Calculated properties

formula; system; theory; remark; result
shorted capacitor of tetragonal (P4mm) BaTiO3 (001) between Ru(0001) electrodes; 11 cation planes thick, ending in TiO2, hcp Ru strained to fit the film, abrupt single-domain model; RPBE on r2SCAN+rVV10 geometries; "the same calculation in r2SCAN+rVV10 missed its lab check; carriers spilled into the film in r2SCAN+rVV10, so barriers and fields reflect a pinned band edge, not the interface; includes any change in the interface's bonding"; change in the electron barrier on polarization switching (pointing away from the electrode minus toward it) 0.28 eV
MFM capacitor at 0 V (ferroelectric: tetragonal P4mm PbZr0.5Ti0.5O3 (001), both electrodes: V (001)); 16 cation planes thick, ending in (Zr,Ti)O2 below and PbO above, ordered alloy, bcc V strained to fit the film, single domain, at the bottom electrode; r2SCAN+rVV10; "this method missed its lab check; the electrode is strained by up to 5.3%; a band edge is near the Fermi level in r2SCAN+rVV10, so carriers may spill into the film; an interface reacted; carriers spilled into the film in r2SCAN+rVV10, so barriers and fields reflect a pinned band edge, not the interface; includes any change in the interface's bonding"; "change in the electron barrier on polarization switching (pointing away from the electrode minus toward it) 0.48 eV; effective screening length 0.027 Å"
shorted capacitor of polar (Pca21) Hf0.5Zr0.5O2 (001) on Ti-ended TiN(111) and under Ta(110); 8 cation planes thick, ordered alloy, rock-salt TiN and bcc Ta strained to fit the film, abrupt single-domain model, polarization counted from cubic fluorite, at the bottom electrode; TASK on r2SCAN+rVV10 geometries; "the same calculation in r2SCAN+rVV10 missed its lab check; includes any change in the interface's bonding"; change in the electron barrier on polarization switching (pointing away from the electrode minus toward it) 0.73 eV
ferroelectric o-phase (Pca21) Hf0.5Zr0.5O2 (001) layer between two grounded V-terminated VN (111) contacts; 8 cation planes thick, ordered alloy, rock-salt VN strained to fit the film, abrupt single-domain model, polarization counted from cubic fluorite; RPBE on r2SCAN+rVV10 geometries; "the same calculation in r2SCAN+rVV10 missed its lab check; includes any change in the interface's bonding"; change in the electron barrier on polarization switching (pointing away from the electrode minus toward it) -0.48 eV